Simulation summary

Q: What does PET-MAD-S 1.6 (machine-learned potential) give for Pb3SnS4 (C2/m, no. 12)?
A: The atomic volume is 26 Å³/atom.